With harmonic transition-state theory on optB88-vdW//rev-vdW-DF2, we obtain for Cl transfer to the surface (SiCl4* → SiCl3* + Cl*) on the Si-terminated (112) slab of tetragonal WSi2 with a preadsorbed O layer of 12.1 atoms nm⁻² (cell cross-section 1.24 nm^2) (remark: the same calculation in rev-vdW-DF2 missed its lab check on clean surfaces' barriers; the surface itself rearranges; the barrier may be too high, as the path starts above the reactants' lowest state; the layer rearranges into a higher form than its reference, and a lower one may exist; may include a further rebuilding of the surface; the barrier may be too low, as DFT didn't follow the whole path; may be too fast, as any rise to the separated fragments isn't counted) a log₁₀ of the forward rate constant k_f (s⁻¹) at 200 °C of -7.9, a log₁₀ of the forward rate constant k_f (s⁻¹) at 300 °C of -4.3 and a log₁₀ of the forward rate constant k_f (s⁻¹) at 400 °C of -1.7.